Compound, System, Theory, Remark, Result
"NH2 adsorbed on hydroxylated α-Al2O3(1-102), with 4.1 terminal OH and 4.1 bridging OH per nm²", "coverage 0.82 per nm², intact", ωB97M-V//r2SCAN+rVV10, not checked against measurements, "adsorption energy, defined as E(adsorbate/surface) − E(surface) − E(free adsorbate) -1.68 eV"
La diffusion in bulk fcc Rh, -, RPBE, the same calculation in r2SCAN missed its lab check, "vacancy-mediated migration barrier of substitutional La on Rh sites, as an La–vacancy pair 1.86 eV"